Simulation summary

Task: estimate the r2SCAN+rVV10 result for ZnCl2 adsorbed on bare wurtzite ZnO(10-10) (coverage 0.75 per nm², intact).
Answer: shortest Zn(ads)–Zn(surf) bond 2.59 Å, shortest Cl_ads–Zn_surf bond distance 2.44 Å, shortest Zn_ads–O_surf bond distance 2.01 Å and maximum adsorption-induced Zn–Cl bond length change 0.241 Å